Computed values

acetone adsorbed on TiN(111), with a full layer of NH in the places of the next N, undissociated, 1.08 molecules/nm² by r2SCAN+rVV10 (remark: not checked against measurements; an idealized termination) => adsorption energy (negative if bound) -0.43 eV
single Ti-for-Ni substitution (site depth 4.4 Å) in Ni-terminated δ-Ni$_{2}$Si(100), crystal axes b, a, c in order of increasing length by rev-vdW-DF2 => Δz of Ti from the topmost clean-surface atoms (positive outward) -4.20 Å, shift of Ti from its lattice site 0.20 Å, shortest d(Ti–Ni) 2.52 Å, shortest d(Ti–Si) 2.55 Å, Bader charge of the titanium atom 1.23 e, maximum host-atom displacement 0.31 Å
bare Al(111) slab, surface Al atom (bonded to 9 Al, and to Mo of the adsorbate; 0.3 Å below the adsorbate-free surface's top heavy atom) beside the adsorbed product of the step MoF6 → MoF5* + F*, surface coverage 0.91 nm⁻² by RPBE ΔSCF on r2SCAN+rVV10 geometries (remark: its lab check passed, but had no case like this; the product may have lower forms) => aluminum 2p3/2 electron binding energy below the Fermi level after calibration against a single experimental peak 72.19 eV, ΔBE(Al 2p3/2) vs. the substrate peak -0.46 eV
oxygen-vacancy–hydrogen complex near the interface of an amorphous Al$_{2}$O$_{3}$ film on amorphous InGa$_{3}$Zn$_{2}$O$_{8}$, z = 0.7 Å into amorphous Al$_{2}$O$_{3}$, with z = 0 at interface 1 by r2SCAN (remark: one site in one model; a lower structure may be missing; the passivant doesn't stay bonded at the defect; includes a wider rearrangement of the stack; not checked against measurements) => energy change on passivation, atoms exchanged with H$_{2}$ molecules, Fermi level at midgap of amorphous InGa$_{3}$Zn$_{2}$O$_{8}$ (negative if exothermic) -1.90 eV
lutetium-doped tetragonal ZrO$_{2}$ (space group P42/nmc) with Lu on 12.5% of its cation sites and compensating vacancies on 3.12% of its O sites, stress-free, Zr$_{28}$Lu$_{4}$O$_{62}$ SQS supercell, one configuration by r2SCAN (remark: the same calculation in r2SCAN+rVV10 missed its lab check) => ⟨ε^S⟩, static relative permittivity 35.7, lowest principal static κ at fixed strain 23.9, intermediate principal static κ at fixed strain 41.2, highest principal static relative permittivity at constant strain 41.9
the aqueous cleavage of the Si-H bond of Si(OH)2F-H by water, 3 further explicit waters, in pure water, associative path by ωB97M-V/SMD//B3LYP-D4 (remark: this method missed its lab check) => Gibbs free energy of the reactant complex relative to the separated reactants at 25 °C 10.1 kJ/mol, Gibbs energy change at 25 °C on going from the separated reactants to transition state 1 (Si-O formation accompanied by 2 H transfers) 67.2 kJ/mol, relative Gibbs energy of the intermediate adduct (25 °C, separated reactants taken as zero) 61.6 kJ/mol, ΔG(separated reactants → TS2) for Si–H bond cleavage with transfer of H at 25 °C 85.8 kJ/mol, free energy of the product complex with respect to the isolated reactants at 25 °C -69.8 kJ/mol
W at the coincidence interface of Ru(0001) with Al-terminated α-Al2O3(0001), 1 solute per 0.76 nm², 3:1 surface unit cell match, twist angle 30°, Al$_{2}$O$_{3}$ strain -1.6% and -1.6% by r2SCAN (remark: not checked against measurements; an idealized interface, with no sites tried inside the Al2O3; the cell's two interfaces act on each other across the thin layer) => lowest segregation energy, referenced to a substitutional site in bulk Ru (negative values favour segregation) -0.41 eV
β-Si$_{3}$N$_{4}$ (0001) with surface densities of 6.0 nm⁻² for NH$_{2}$ and 6.0 nm⁻² for NH, Ga atom (in CH5GaN; bonded to N and C, and to 2 N of the surface) of the adsorbed product of the step N-GaMe2* + NH3 → N-GaMe(NH2)* + CH4 (earlier: GaMe3 binds at N-H and loses Me as CH4), surface coverage 0.67 nm⁻² by HSE06 ΔSCF on r2SCAN+rVV10 geometries (remark: its lab check passed, but had no case like this; its calibration, in a metal, may not carry over; the product may have lower forms) => Ga 2p3/2 binding energy (referenced to the vacuum level of the adsorbate-free surface, calibrated to one measured line) 1120.75 eV
cleavage of the WBr4–O bond in gas-phase WOBr4 by r2SCAN-D4//ωB97X-D3(BJ) (remark: not checked against measurements) => dissociation energy at 0 K 6.16 eV
dimerized Si(100) (2×1) fully covered by OH/H pairs, one per dimer, with the OH groups in line along one side of the row, O atom (bonded to 2 Si of the surface) of reacted N2O (split into N2 (with no bond to the surface) and O (on Si)), surface coverage 0.85 nm⁻² by r2SCAN+rVV10 (remark: other products may be lower) => d$_{min}$(O_ads–Si_surf) 1.65 Å, longest O–Si(surf) bond length 1.66 Å, z coordinate relative to the highest non-hydrogen atom of the slab without adsorbate -0.9 Å
adsorbed CH$_{3}$C(O)$_{2}$CC(CH)O on Ru(10$\bar{1}$5) by rev-vdW-DF2 => net Bader charge of the adsorbate -1.90 e, Δφ on adsorption at 1.35 nm² per adsorbate -0.05 eV, highest unscaled harmonic adsorbate frequency ω$_{max}$ 3037 cm^-1
aqueous-phase water attack on the phosphosilicate glass (PSG) model cluster Si(OH)$_{3}$-OPO(OH)$_{2}$ with rupture of the Si–O bond, associative route in pure H₂O, 3 explicit waters in addition to the reactants by PBE0-D3(BJ)/SMD//B3LYP-D4 (remark: this method missed its lab check; in ωB97M-V/SMD it lies below a neighboring minimum, so is no barrier from that side) => G(TS1) − G(separated reactants) for Si–O formation at 25 °C 12.1 kJ/mol